Simulation summary

With r2SCAN ΔSCF on r2SCAN+rVV10 geometries, we obtain for a surface Ni atom (bonded to 4 Si, and to Cl of the adsorbate; 0.2 Å above the adsorbate-free surface's top heavy atom) beside reacted WCl6 (split into Cl4W (on Ni and Si) and 2 × Cl (on Si)) on bare, unpassivated NiSi(010) (space group No. 62, Pnma setting, b shortest) (coverage 0.89 × 10¹⁴ cm⁻²) (remark: its lab check passed, but had no case like this; the thin slab distorts; the surface is metastable, as it has a lower form; its calibration, in a metal, may not carry over; other products may be lower) a Ni 2p3/2 core-level binding energy relative to EF (calibrated against one experimental peak) of 852.89 eV.
Calculations on a surface Ni atom (bonded to 6 Al and 4 Ni, and to Si of the adsorbate; 0.1 Å below the adsorbate-free surface's top heavy atom) beside reacted SiHCl3 (split into Cl2HSi (on Ni) and Cl (on Al and Ni)) on bare, unpassivated (110) NiAl (coverage 1.08 × 10¹⁴ cm⁻²) with PBEsol ΔSCF on r2SCAN+rVV10 geometries (remark: its lab check passed, but had no case like this; other products may be lower) yield a Ni 2p3/2 core-level binding energy relative to EF (calibrated against one experimental peak) of 853.46 eV and a XPS chemical shift of Ni 2p3/2 from the substrate component of 0.59 eV.